DFT results

[SCAN] ZnBeGe2N4 [No. 40] (remark: doubtful: it includes the strain energy of another functional's geometry): ΔHf = -0.43 eV/atom
[rMS-RPBEl] CuSc6TeSe [No. 174]: volume per atom = 21.4 Å^3/atom
[DFT-PBEsol] CdTlAsBr6 [No. 149] (remark: without LO-TO splitting): highest phonon wavenumber at q = 0 (without LO–TO splitting) = 191 cm^-1
[DFT-PBEsol] Mg2ScCu [I4/mmm], (100) surface, 4.5 Å film: workfunction = 3.50 eV
[DFT-HSE06] Cu5Pt4(001) surface [No. 139], d_slab = 3.8 Å: workfunction = 5.12 eV
[DFT-PBEsol] La6CO5 [No. 12], neutral missing oxygen atom (V_O) (site 1 of 3), 36 atoms/cell: D(E) averaged from about 0.4 eV below to about 0.4 eV above EF = 0.444 states/eV per atom
[DFT-r2SCAN] NiCo4, (110) film, thickness ≈ 8 Å, indexed as {210} in the underlying cubic cell: magnetic moment = 1.66 μ_B/atom
[mBJ] AuNa2Rb3Sb2 [No. 166], bismuth-for-antimony substitution (Bi_Sb), 1 out of 8: calculated width of the largest electronic gap close to EF = 1.637 eV, calculated energy gap between occupied and unoccupied states = 1.637 eV
[DFT-PBEsol] CoFe2Mn(110) surface [No. 25], d_slab = 5.7 Å: workfunction = 4.32 eV
[DFT-HSE06] L12 PtNi3 [Pm-3m], Fe substituting for Ni, 1 in 24 (remark: doubtful: the cell isn't fully relaxed): D(E) averaged from about 0.4 eV below to about 0.4 eV above EF = 0.377 states/eV per atom, spin polarisation near the Fermi level = -55.37 %, cell spin magnetic moment = 27.76 μB, maximum spin magnetic moment on a single atom = 3.625 μB
[DFT-r2SCAN] IrTi3(010) surface [No. 71], d_slab = 6.6 Å: average nearest-neighbor distance ⟨dNN⟩ = 2.595 Å, geometric slab thickness excluding atomic radii = 4.587 Å, shortest interatomic contact = 2.547 Å
[vdW-DF-cx] ordered Mg0.8Zn0.2Ag [No. 123] (remark: doubtful: it includes the strain energy of another functional's geometry): ΔHf = -0.21 eV/atom
[mBEEF] Cu2MgSiS4 [No. 31]: calculated width of the largest electronic gap close to EF = 2.401 eV, calculated energy gap between occupied and unoccupied states = 2.401 eV [measured: band gap = 3.2 eV (orthorhombic)]
[DFT-PBEsol] In2BaTe4 [No. 125]: C13 = 13.11 GPa, C33 = 53.55 GPa, C44 = 12.18 GPa, Hill-averaged Poisson ratio = 0.261, longitudinal wave speed cL in a polycrystal = 2.640 km/s, transverse wave speed cT in a polycrystalline solid = 1.502 km/s
[sX-LDA] HgCd2SSe2(010) surface [No. 36], d_slab = 7.4 Å: ionization potential (IP) = 6.38 eV
[PBEsol+DMFT] V2CsS2O [No. 123], manganese-for-vanadium substitution (Mn_V), 1 out of 8: largest long-lived d-shell local moment in the paramagnetic state = 4.452 μB, largest instantaneous d-electron local moment = 4.508 μB